Simulation summary

## amorphous phase of InGaZnO$_{4}$ (270 K/ps quench), O atom (neighbours In at 2.02 Å (which has 5 O), In at 2.16 Å (5 O), In at 2.25 Å (5 O); 2.64 Å from the defect) at an O vacancy (charge +1; the missing O was bonded to 3 In and 1 Ga; nearest metals In at 2.1 Å, In at 2.3 Å, Ga at 2.7 Å, In at 2.8 Å and In at 3.6 Å)
r2SCAN results
remark: not checked against measurements; a learned potential made the glass; it may ionize in a larger cell; this form is never the stable one in HSE06
isotropic ¹⁷O hyperfine constant a$_{iso}$: -88.0 MHz
smallest-magnitude ¹⁷O A-tensor principal component: -76.0 MHz
¹⁷O hyperfine tensor eigenvalue of second-largest magnitude: -77.0 MHz
¹⁷O hyperfine principal value (largest in magnitude): -109 MHz